First-principles data

With HSEsol, we obtain for SnGe7 (I-42m) a calculated gap between filled and empty levels of 0.122 eV.

With DFT-PBEsol, we obtain for AlGe21Si2 (P1) a calculated gap between filled and empty levels of 0.000 eV.

Calculations on a Pb-for-Al substitution (Pb_Al) in zinc-blende AlSb (doped with 25% lead) with DFT-PBE yield a calculated gap between filled and empty levels of 0.000 eV.

Calculations on neutral Li at an interstitial site (Li_i) in CuAu-type In0.5Ga0.5As (supercell size: 32 atoms) with revPBE yield a calculated gap between filled and empty levels of 0.000 eV.

Calculations on a C-for-N substitution (C_N) (site 4 of 8) in ordered Si0.5Ge2.5N4 (Pm) (1 out of 16) with HSE06@PBE yield a calculated gap between filled and empty levels of 1.984 eV, a net spin moment of the cell of 1 μB and a largest spin moment on one atom of 0.247 μB.

Calculations on a neutral P monovacancy (V_P) in InAlPSb (Pmm2) (supercell size: 32 atoms) with PBE+D3(BJ) yield a calculated gap between filled and empty levels of 0.000 eV.

Calculations on an As-for-O substitution (As_O) (next to 3 Ga and 1 In) in InCuGa2O4 (P-6m2) (doped with 25% arsenic) with DFT-PBE yield a calculated gap between filled and empty levels of 0.000 eV.

With DFT-PBE, we obtain for a neutral Li interstitial in Ge11Si (P1) (36-atom cell) a calculated gap between filled and empty levels of 0.000 eV.

With rSCAN, we obtain for a Sc-for-Mo substitution (Sc_Mo) (site 2 of 4) in ordered MoSe0.75S1.25 (Cm) (doped with 25% scandium) a calculated gap between filled and empty levels of 0.000 eV.

With DFT-PBE, we obtain for In substituting for Mg in MgNi2O4 (I41/a) (1 in 4) a calculated gap between filled and empty levels of 0.000 eV.

With DFT-PBEsol, we obtain for a Bi-for-Mn substitution (Bi_Mn) in MnCr2S4 (I41/amd) (1 out of 4) (remark: doubtful: the moment doesn't fit the electron count, so bands are partly filled on this k-mesh) a calculated gap between filled and empty levels of 0.000 eV.

Calculations on GaBSb2 (P-4m2) with DFT (r2SCAN) yield a calculated gap between filled and empty levels of 0.016 eV.